Calculated properties

As on the Si site (site 2 of 5) in Ge9Si5 (space group No. 8) (1 out of 15) was studied in DFT-PBE (remark: doubtful: it includes the strain energy of another functional's geometry), where its substitutional energy equals 0.51 eV.

A neutral Si vacancy (site 5 of 6) in CSi3 (space group No. 156) (-0.5% biaxial strain in the (0001) plane, 32-atom supercell) was studied in DFT (LDA) (remark: doubtful), where its electronic DOS in a window of about ±0.4 eV centered on the Fermi energy equals 0.199 states/eV per atom.

As on the Ge site in ordered Sn0.5Ge0.5 (space group No. 119) (25% As doping, +1.5% biaxial strain in the (001) plane) was studied in DFT-r2SCAN, where its electronic DOS in a window of about ±0.4 eV centered on the Fermi energy equals 0.315 states/eV per atom.

diyttrium carbide electride(11-20) surface (space group No. 166) (7.2 Å slab) was studied in PET-OMAD-S (machine-learned potential), where its E_surf equals 1.08 J/m2.

ordered Ta0.5Nb0.5C(010) surface (space group No. 12) (7.9 Å slab) was studied in DFT-PBEsol, where its E_surf equals 3.58 J/m2.

ordered Sn0.875Ge0.125 (space group No. 215) was studied in PET-OMAD-S (machine-learned potential), where its cell volume per atom equals 33.2 A^3/atom.

MoSi4Ti(110) surface (space group No. 22) (8.2 Å slab) was studied in DFT-r2SCAN, where its electronic DOS in a window of about ±0.2 eV centered on the Fermi energy equals 0.465 states/eV per atom.

LaI2 (space group I4/mmm) was studied in PBEsol+D3(BJ), where its calculated bandgap energy equals 0.00 eV. Measurements on it find a band gap of 0 eV (metallic, no gap).

Within DFT-PBE, the (010) surface of PdNiSi2 (space group Pmn21) (16.1 Å film) is found to have a vacuum work function of 4.79 eV.

AlGa2In2P5(010) surface (space group No. 8) (5.9 Å slab) was studied in DFT-PBEsol, where its calculated bandgap energy equals 0.48 eV.

NiAs-type chromium monotelluride was studied in DFT-r2SCAN, where its electronic DOS in a window of about ±0.4 eV centered on the Fermi energy equals 0.454 states/eV per atom, its DOS spin polarization near EF equals 55.43 % and its maximum spin magnetic moment on a single atom equals 3.483 μ_B. In experiments on it, the ordered moment is 2.45 μB (NiAs type, for Cr).

Within DFT-PBEsol, Al3HfNi3Zr2(010) surface (space group No. 38) (5.9 Å slab) is found to have an electronic DOS in a window of about ±0.2 eV centered on the Fermi energy of 1.006 states/eV per atom.

The (100) surface of PtRu2GaAl2 (space group Cmmm) (4.2 Å film) was studied in PET-OMat-S (machine-learned potential), where its E_surf equals 1.87 J/m2.

Au on the Cd site in ordered Cd0.5Zn0.5Se (space group No. 160) (1 out of 7) was studied in DFT-PBEsol (remark: doubtful: it includes the strain energy of another functional's geometry), where its substitutional energy equals 1.92 eV.

TiHfO4 (space group Pmn21) was studied in DFT-PBE, where its cell volume per atom equals 19.0 A^3/atom.

Neutral antisite Te on the Se sublattice (next to 1 Bi and 2 Sb) in a sheet of Bi2Sb2Se3Te3 (20-site supercell) was studied in HSE06@PBE (remark: doubtful), where its E_vac − E_VBM equals 5.70 eV.

Within DFT-r2SCAN, Sb on the Cd site (site 1 of 4) in Cd6SSe5 (space group No. 146) (1 out of 12) (remark: doubtful: the moment doesn't fit the electron count, so bands are partly filled on this k-mesh) is found to have a net spin magnetisation per cell of 0.555 μ_B and a maximum spin magnetic moment on a single atom of 0.146 μ_B.

Within DFT-PBEsol, a sheet of O4PbSn3 (remark: doubtful) is found to have an E_vac − E_VBM of 5.47 eV.

Within rSCAN, IrPdSi2 (space group No. 25) is found to have an electronic DOS in a window of about ±0.4 eV centered on the Fermi energy of 0.282 states/eV per atom.

The (110) surface of zinc-blende InP (space group F-43m) (10.4 Å film) was studied in HSE06@PBE, where its CBM depth below vacuum equals 3.94 eV. When it is measured, the electron affinity is 4.38 eV (single crystal, (110) face, photoelectric threshold minus gap).

Within HSE06@PBE, Sr3CaSe4 (space group Pm-3m) is found to have a calculated bandgap energy of 3.08 eV.

Within MACE-MPA-0 (machine-learned potential), Se on the O site (site 4 of 4) in ordered Mg0.25Zn0.75O (space group No. 156) (1 out of 16) is found to have a substitutional energy of 3.45 eV.

Within DFT-PBE, the (110) surface of B2 CoTi (space group Pm-3m) (6.3 Å film) is found to have a maximum spin magnetic moment on a single atom of 0.406 μ_B.

GeSe2Sn3Te2 (space group No. 8) was studied in DFT-PBE (remark: doubtful: it includes the strain energy of another functional's geometry), where its energy relative to the composition-weighted average of Sn3GeTe4 and Sn3GeSe4 in their R3m forms equals 11.99 meV atom⁻¹.

Sn2GeSi (space group R3m) was studied in DFT-PBE, where its ΔHf equals 0.08 eV/atom.

Y3BiCl12 (space group Im-3m) was studied in DFT-r2SCAN, where its ΔHf equals -2.17 eV/atom.

Within DFT-PBEsol, the (010) surface of WP2 (space group Cmc21) (22.3 Å film) is found to have an average nearest-neighbor distance of 2.270 Å, a film thickness measured between the outermost atomic centers of 21.30 Å and a shortest interatomic distance of 2.146 Å.

geikielite (magnesium titanate) was studied in DFT (LDA), where its Γ-point frequency of the computational cell's topmost phonon branch equals 718.1 cm⁻¹.

Within WC, a neutral Ni vacancy in CoNiSi4 (space group R-3m) (24-atom cell) is found to have an electronic DOS in a window of about ±0.4 eV centered on the Fermi energy of 0.261 states/eV per atom.

Within DFT-r2SCAN, CrO4Re (space group No. 215) is found to have a lattice parameter a of 4.375 Å, a density of 5.991 g cm⁻³, an average nearest-neighbor distance of 1.805 Å and a Cr–neighbour distance averaged over the 4 closest atoms of 2.029 Å.

Within CHGNet 0.3.0 (machine-learned potential), L12 FePd3(111) surface (6.6 Å slab) is found to have an E_surf of 0.89 J/m2.

Within DFT-PBE, Li on the Mg site in GaInMgO4 (space group No. 160) (1 out of 4) is found to have a net spin magnetisation per cell of 0.999 μ_B and a maximum spin magnetic moment on a single atom of 0.172 μ_B.